Calculated properties

We ran DFT-PBEsol on the (010) facet of Al1 As3 In2 in Imm2, No. 44 (6.3 Å slab) and found that its computed direct gap Eg,dir is 0.919 eV. We ran HISS on a neutral palladium monovacancy (V_Pd) (next to 10 Pd and 3 Si) in Pd5 Si1 in Cmcm, No. 63 (36-site supercell) and found that its mean density of states in a window of roughly ±0.4 eV centred on EF is 0.418 states/eV per atom.